| compound | symmetry | theory | modulus of elasticity in shear [GPa] | E [GPa] | experimental value |
|---|---|---|---|---|---|
| triclinic In2SiSe3 | P-1 | r²SCAN+rVV10 | 10 | 25 | - |
| tetragonal Sc10Zr5Ru10Ag9Si | I4 | DFT-r2SCAN | 56 | 146 | - |
| tetragonal Li2MgSiTe4 | I-4 | r²SCAN+rVV10 | 11 | 30 | - |
| triclinic NbSb2O5Cl | P-1 | r²SCAN+D4 | 34 | 80 | - |
| tetragonal TiWBi | P4/nmm | DFT-r2SCAN | 22 | 59 | - |
| rhombohedral lithium zinc vanadate (LiZnVO4) | R3 | DFT-r2SCAN | 24 | 65 | - |
| orthorhombic MgAl4GeN6 | Pmn21 | DFT-r2SCAN | 118 | 294 | - |
| orthorhombic Na3CuO2 | Ibam | DFT-r2SCAN | 32 | 81 | - |
| monoclinic Na2Ni2Mo3O12 | C2/c | r²SCAN+U | 26 | 66 | - |
| ThTi2O6 | C2/m | DFT-r2SCAN | 69 | 182 | - |
| monoclinic Pt4BeGe2Si | P21 | DFT-PBEsol | 72 | 192 | - |
| tetragonal LiMnO2 | I41/amd | r²SCAN+U | 72 | 179 | - |
| cubic LiCuNiMn3O8 | P213 | r²SCAN+U | 70 | 182 | - |
| triclinic Ba8Sr8Ca7GdBiMo7O48 | P1 | DFT-r2SCAN | 58 | 150 | - |
| monoclinic tantalum pentoxide (Ta2O5) | C2/m | DFT-r2SCAN | 64 | 174 | Ta2O5 (phase not stated): shear modulus 58 GPa (effective C44 of textured sputtered film, surface acoustic waves), Young's modulus 119 GPa (film, e-beam deposited on Co-Cr substrate) |
| orthorhombic CaTa8C8 | Cmmm | DFT-r2SCAN | 95 | 237 | - |